Calculated properties

r2SCAN+SOC run on Ir₅RhAl₆ [Cmmm] finished: density of states within about 0.4 eV of the Fermi level = 0.276 states/eV per atom
PBEsol run on La₃Ru₂Sn₇ [P2/m], indium substituting for tin (InSn) (site 3 of 4), 1 out of 14 finished: density of states within about 0.4 eV of the Fermi level = 0.651 states/eV per atom
PBEsol run on Nb₄VSi₃ [C2/c], neutral vacant silicon site (Va_Si) (next to 8 Nb and 2 Si), 32-atom supercell finished: density of states within about 0.4 eV of the Fermi level = 0.645 states/eV per atom
r2SCAN+SOC run on Hf₂Si [I4/mcm], copper substituting for hafnium (CuHf), 1 out of 16 finished: density of states within about 0.4 eV of the Fermi level = 0.545 states/eV per atom
MS1 run on Ta₂W₂S₇Se [Cm] finished: density of states within about 0.4 eV of the Fermi level = 0.284 states/eV per atom
HSE06 run on Ta₂V₃Co [R3̄m] finished: density of states within about 0.4 eV of the Fermi level = 0.770 states/eV per atom
PBEsol run on Hf₄Zr₃C₇ [R3̄m], neutral zirconium antisite on the hafnium site (ZrHf) (site 1 of 2), 42-atom supercell finished: density of states within about 0.4 eV of the Fermi level = 0.155 states/eV per atom
HSE06 run on Ti6CuZn [P4/mmm], neutral N interstitial, 32-atom cell finished: density of states within about 0.4 eV of the Fermi level = 0.841 states/eV per atom
r2SCAN run on Ti₇Nb₃Ga₃Sb₃ [P6̄2m], neutral vacant antimony site (VSb), 32-atom supercell (remark: doubtful: the average over energy may be far from the value at the Fermi level itself, and can even change the other way) finished: density of states within about 0.4 eV of the Fermi level = 0.843 states/eV per atom
LDA run on TiSn₂TaS₈, neutral vacant sulfur site (VS) (next to 2 Sn and 1 Ti) in a sheet, 36-atom supercell finished: density of states within about 0.4 eV of the Fermi level = 0.154 states/eV per atom
PBEsol run on Pd2Al [Pnma], Au substituting for Al, 1 in 8 finished: density of states within about 0.4 eV of the Fermi level = 0.373 states/eV per atom
r2SCAN run on IrCu₆ [P1̄] finished: density of states within about 0.4 eV of the Fermi level = 0.482 states/eV per atom
PBEsol run on Mg₇Au [Fm3̄m], neutral nitrogen interstitial defect (Nᵢ), 64-atom supercell (remark: doubtful: the cell's symmetry or starting geometry may have kept it from a lower structure) finished: density of states within about 0.4 eV of the Fermi level = 0.418 states/eV per atom
HSE06 run on Nb₄MoNi [P4/mmm] finished: density of states within about 0.4 eV of the Fermi level = 0.762 states/eV per atom
LDA run on Ca₂Y₄AlGaO₂ [I4/mmm] finished: density of states within about 0.4 eV of the Fermi level = 0.391 states/eV per atom, shear modulus (Hill average) = 60.79 GPa, Young's modulus (Hill average) = 147.9 GPa, Poisson's ratio (Hill average) = 0.216, longitudinal speed of sound in a polycrystal = 5.976 km/s, transverse speed of sound in a polycrystal = 3.594 km/s
OFR2 run on W₂TiMoTe₈ [P3m1] finished: density of states within about 0.4 eV of the Fermi level = 0.262 states/eV per atom